DFT results

rock-salt TiN (Fm-3m) (+1.5% biaxial strain in the (001) plane, other dimensions held) was studied in optPBE-vdW, where its resistivity times mean free path, ρλ (in the basal plane) equals 6.318 10⁻¹⁶ Ω m², its resistivity times mean free path, ρλ (along c) equals 6.122 10⁻¹⁶ Ω m², its energy relative to the unstrained cell equals 8.810 meV/atom and its mean in-plane stress, positive in tension equals 9.519 GPa.